Computed values

According to optB88-vdW//rev-vdW-DF2, the reaction MoO2I2(g) + 3/2 N2H4(g) → Mo(s) + 3/2 N2(g) + 2 H2O(g) + 2 HI(g) (remark: this method missed its lab check, putting depositions too far uphill) has an E_elec(products) − E_elec(reactants) of 0.41 eV, a reaction free energy at 200 °C with each gas at 1 bar of -1.94 eV, a reaction free energy at 300 °C with each gas at 1 bar of -2.34 eV and a reaction free energy at 400 °C with each gas at 1 bar of -2.74 eV. At the optB88-vdW//rev-vdW-DF2 level, the reaction TiI₄(g) + 8 SiH₃Cl(g) → TiSi₂(s) + 4 SiCl₂(g) + 2 SiI₂(g) + 12 H₂(g) (remark: this method missed its lab check, putting depositions too far uphill) shows an E_elec(products) − E_elec(reactants) of 8.09 eV, a reaction free energy at 200 °C with each gas at 1 bar of 2.20 eV, a reaction free energy at 300 °C with each gas at 1 bar of 1.11 eV and a reaction free energy at 400 °C with each gas at 1 bar of 0.01 eV. According to rev-vdW-DF2, the reaction Ru(EtCp)2(g) + SiH4(g) → RuSi(s) + 2 cyclo[C(CHCH3)CHCHCHCH](g) + 3 H2(g) (remark: this method missed its lab check, putting depositions too far uphill) has an E_elec(products) − E_elec(reactants) of 1.04 eV, a reaction free energy at 200 °C with each gas at 1 bar of -1.41 eV, a reaction free energy at 300 °C with each gas at 1 bar of -1.85 eV and a reaction free energy at 400 °C with each gas at 1 bar of -2.29 eV. According to optB88-vdW//rev-vdW-DF2, the reaction TaCp(CO)4(g) + 3 AlH3(N(CH3)3)(g) → Al3Ta(s) + CpH(g) + 3 N(CH3)3(g) + 4 CO(g) + 4 H2(g) (remark: this method missed its lab check, putting depositions too far uphill) has an E_elec(products) − E_elec(reactants) of 3.39 eV, a reaction free energy at 200 °C with each gas at 1 bar of -1.90 eV, a reaction free energy at 300 °C with each gas at 1 bar of -2.92 eV and a reaction free energy at 400 °C with each gas at 1 bar of -3.95 eV. At the optB88-vdW//rev-vdW-DF2 level, the reaction Ni(acac)2(g) + 2 SiH4(g) → NiSi2(s) + 3 C2H2(g) + 4 CO(g) + 8 H2(g) (acac: acetylacetonate) (remark: this method missed its lab check, putting depositions too far uphill) shows an E_elec(products) − E_elec(reactants) of 11.92 eV, a reaction free energy at 200 °C with each gas at 1 bar of 2.41 eV, a reaction free energy at 300 °C with each gas at 1 bar of 0.74 eV and a reaction free energy at 400 °C with each gas at 1 bar of -0.94 eV. According to rev-vdW-DF2, the reaction Rh(acac)(cod)(g) + 11/2 N2H4(g) → Rh(s) + 11 HCN(g) + 2 CO(g) + 15 H2(g) (acac: acetylacetonate, cod: 1,5-cyclooctadiene) (remark: this method missed its lab check, putting depositions too far uphill) has an E_elec(products) − E_elec(reactants) of 16.85 eV, a reaction free energy at 200 °C with each gas at 1 bar of -1.94 eV, a reaction free energy at 300 °C with each gas at 1 bar of -4.99 eV and a reaction free energy at 400 °C with each gas at 1 bar of -8.07 eV. According to RPBE//rev-vdW-DF2, the reaction Co(iPr-dad)2(g) + SiH3CH3(g) → CoSi(s) + 2 CH3CH(CH3)NCCHNC(CH3)CH3(g) + 1/2 C2H4(g) + 4 H2(g) (iPr-dad: 1,4-diisopropyl-1,4-diazabutadiene) (remark: this method missed its lab check, putting depositions too far uphill) has an E_elec(products) − E_elec(reactants) of 2.22 eV, a reaction free energy at 200 °C with each gas at 1 bar of -1.64 eV, a reaction free energy at 300 °C with each gas at 1 bar of -2.30 eV and a reaction free energy at 400 °C with each gas at 1 bar of -2.97 eV. At the rev-vdW-DF2 level, the overall reaction MoBr₄(g) + 4 SiH₄(g) = MoSi₂(s) + 2 SiBr₂(g) + 8 H₂(g) (remark: this method missed its lab check, putting depositions too far uphill) shows an E_elec(products) − E_elec(reactants) of -1.43 eV, a reaction free energy at 200 °C with each gas at 1 bar of -4.36 eV, a reaction free energy at 300 °C with each gas at 1 bar of -4.91 eV and a reaction free energy at 400 °C with each gas at 1 bar of -5.47 eV.